Simulation summary

Within r2SCAN meta-GGA, Ti5Mo2Rh (space group #55) is found to have a magnetic moment on the molybdenum atom of -0.08 μB and a magnetic moment on the rhodium atom of -0.06 μB.